Simulation summary

At the DFT-r2SCAN level, C3 Li2 Pd1 (space group P3̄m1, trigonal) shows an energy of formation of -0.03 eV/atom.

According to DFT-r2SCAN, Li8 Tc1 (space group R3̄, rhombohedral) (nonmagnetic calculation) has a computed band gap of 0.00 eV.